Simulation summary

r2SCAN run on tetragonal copper cadmium germanium selenide finished: formation energy = -0.42 eV/atom
TPSS run on Al₂MgSe₂S₂ (space group P-4, tetragonal), superlattice with 2/2 periodicity finished: volume = 24.1 Å³/atom
PET-OMat-S (machine-learned potential) run on ordered Mo₀.₅W₀.₅Al₅ (space group P321, trigonal), superlattice with 2/2 periodicity finished: volume = 15.4 Å³/atom
PBEsol+DMFT run on ZnMnSr₂O₂SeS (space group P3m1, trigonal), superlattice with 2/2 periodicity finished: calculated band gap = 1.90 eV
PET-OMat-S (machine-learned potential) run on chalcopyrite ZnSiSb₂ finished: elastic constant C44 = 39.91 GPa, highest zone-centre vibration of the computed cell = 328.5 cm⁻¹, Poisson's ratio (Hill average) = 0.241, longitudinal speed of sound in a polycrystal = 4.291 km/s, transverse speed of sound in a polycrystal = 2.505 km/s, elastic Debye temperature = 271.3 K
HSE06 run on Ti6AgAu (space group F4132), 2 + 2 superlattice (remark: doubtful: it includes the strain energy of another functional's geometry) finished: formation energy = -0.13 eV/atom
r²SCAN+SOC run on Zn₄CuCaBaGe₃ (space group Pmm2, orthorhombic), superlattice with 1/1 periodicity finished: calculated band gap = 0.00 eV
PBEsol+DMFT run on PtCo₆Mn (space group Pmm2, orthorhombic) finished: largest lasting moment of a d shell in the paramagnet = 1.639 μB, largest instantaneous moment of a d shell = 2.603 μB, mass enhancement of the quasiparticles = 2.169
PET-MAD-S 1.6 (machine-learned potential) run on AgCuPd₃Sb (space group Pmmm, orthorhombic), superlattice with 1/1 periodicity finished: bulk modulus = 124 GPa
optPBE-vdW run on Ni₃Ir₃ZrHf (space group Pmm2, orthorhombic), superlattice with 1/1 periodicity (remark: doubtful: it includes the strain energy of another functional's geometry) finished: formation energy = -0.63 eV/atom
rev-vdW-DF2 run on fluorite-type tin dioxide (space group Fm-3m, cubic) finished: density of states within about 0.4 eV of the Fermi level = 0.315 states/eV per atom, shear modulus (Hill average) = 48.24 GPa, Young's modulus (Hill average) = 132.4 GPa, elastic constant C11 = 443.1 GPa, elastic constant C12 = 38.40 GPa, elastic constant C44 = 6.98 GPa [experimental value: SnO2 (P42/mnm): Young's modulus = 236 GPa (298 K); SnO2 (rutile, P42/mnm): shear modulus = 101.8 GPa]
PBEsol+DMFT run on Ti2WAl2Ga (space group C2/m) finished: largest lasting moment of a d shell in the paramagnet = 0.196 μB, largest instantaneous moment of a d shell = 1.607 μB, mass enhancement of the quasiparticles = 1.175